Calculated properties

formula  symmetry  case  functional  remark  result
sapphire (aluminum(III) oxide)  -  point defect C_i, N_defect = 1e20 cm^-3, charge state -2, free-carrier scattering omitted  r2SCAN + T-matrix and Boltzmann transport  this method missed its lab check on dopants that give free carriers; the defect's scattering is probably a little low  mean phonon-defect scattering rate (2 THz) 2.5 ns⁻¹; mean phonon-defect scattering rate (3 THz) 22 ns⁻¹; mean phonon-defect scattering rate (4 THz) 200 ns⁻¹; mean phonon-defect scattering rate (6 THz) 210 ns⁻¹; mean phonon-defect scattering rate (8 THz) 190 ns⁻¹; mean phonon-defect scattering rate (12 THz) 210 ns⁻¹
wurtzite InN  P63mc  As on N's site, neutral, 1e20 defects/cm³  r2SCAN + T-matrix and Boltzmann transport  this method missed its lab check  mean phonon-defect scattering rate (0.5 THz) 0.021 ns⁻¹; mean phonon-defect scattering rate (1 THz) 0.65 ns⁻¹; mean phonon-defect scattering rate (1.5 THz) 11 ns⁻¹; mean phonon-defect scattering rate (2 THz) 140 ns⁻¹; mean phonon-defect scattering rate (3 THz) 55 ns⁻¹; mean phonon-defect scattering rate (4 THz) 47 ns⁻¹
β-gallium sesquioxide  -  point defect Ce_Ga, octahedrally coordinated Ga site, q = +1, defect density 1e20 cm⁻³, without phonon-carrier scattering  PBEsol (partly with r2SCAN force constants) + T-matrix and Boltzmann transport  the same calculation in r2SCAN missed its lab check on dopants that give free carriers; the defect's scattering is probably a little low  mean phonon-defect scattering rate (1.5 THz) 59 ns⁻¹; mean phonon-defect scattering rate (2 THz) 84 ns⁻¹; mean phonon-defect scattering rate (3 THz) 110 ns⁻¹; mean phonon-defect scattering rate (4 THz) 76 ns⁻¹; mean phonon-defect scattering rate (6 THz) 83 ns⁻¹
wurtzite ZnO  P63mc  Pd on Zn's site, charge +1, 3 unpaired electrons, no free-carrier scattering, 1e20 defects/cm³  PBEsol (partly with r2SCAN force constants) + T-matrix and Boltzmann transport  the same calculation in r2SCAN missed its lab check on dopants that give free carriers; the defect's scattering is probably a little low; leaves out scattering by the defect's spin or reorientation; the longest shear waves are probably too slow  mean phonon-defect scattering rate (0.5 THz) 0.041 ns⁻¹; mean phonon-defect scattering rate (1 THz) 0.95 ns⁻¹
cubic zinc monoselenide  -  point defect Ge_Zn, with 1 × 10²⁰ cm⁻³ of charge-neutral defects  HSE06 (partly with r2SCAN force constants) + T-matrix and Boltzmann transport  the same calculation in r2SCAN missed its lab check; from a small supercell, whose images affect the defect strongly  mean phonon-defect scattering rate (0.5 THz) 0.84 ns⁻¹; mean phonon-defect scattering rate (1 THz) 78 ns⁻¹; mean phonon-defect scattering rate (1.5 THz) 80 ns⁻¹; mean phonon-defect scattering rate (2 THz) 47 ns⁻¹; mean phonon-defect scattering rate (3 THz) 27 ns⁻¹
zinc-blende gallium monoarsenide  F-43m  point defect Ni_Ga, neutral defect with 3 unpaired electrons, concentration 1 × 10²⁰ cm⁻³  PBEsol (partly with r2SCAN force constants) + T-matrix and Boltzmann transport  the same calculation in r2SCAN missed its lab check; leaves out scattering by the defect's spin or reorientation; from a small supercell, whose images affect the defect strongly; sensitive to a small gap between the defect's levels  mean phonon-defect scattering rate (0.5 THz) 0.041 ns⁻¹; mean phonon-defect scattering rate (1 THz) 0.79 ns⁻¹; mean phonon-defect scattering rate (1.5 THz) 5.0 ns⁻¹; mean phonon-defect scattering rate (2 THz) 19 ns⁻¹; mean phonon-defect scattering rate (3 THz) 31 ns⁻¹; mean phonon-defect scattering rate (4 THz) 5.5 ns⁻¹
ZB indium monoarsenide  -  point defect H_As, charge state 0, off-center H resembling a vacancy-interstitial pair, defect density 1e20 cm⁻³  HSE06 (partly with r2SCAN force constants) + T-matrix and Boltzmann transport  the same calculation in r2SCAN missed its lab check; from a small supercell, whose images affect the defect strongly  mean phonon-defect scattering rate (0.5 THz) 0.38 ns⁻¹; mean phonon-defect scattering rate (1 THz) 16 ns⁻¹; mean phonon-defect scattering rate (1.5 THz) 63 ns⁻¹; mean phonon-defect scattering rate (2 THz) 75 ns⁻¹
wurtzite gallium mononitride  -  point defect Ta_i, N_defect = 1e20 cm^-3, charge state +3, free-carrier scattering omitted  PBEsol (partly with r2SCAN force constants) + T-matrix and Boltzmann transport  the same calculation in r2SCAN missed its lab check on dopants that give free carriers; the defect's scattering is probably a little low; rough, as a distortion around the defect is nearly unstable  mean phonon-defect scattering rate (1 THz) 320 ns⁻¹; mean phonon-defect scattering rate (1.5 THz) 12 ns⁻¹; mean phonon-defect scattering rate (2 THz) 15 ns⁻¹; mean phonon-defect scattering rate (3 THz) 180 ns⁻¹; mean phonon-defect scattering rate (4 THz) 160 ns⁻¹; mean phonon-defect scattering rate (6 THz) 150 ns⁻¹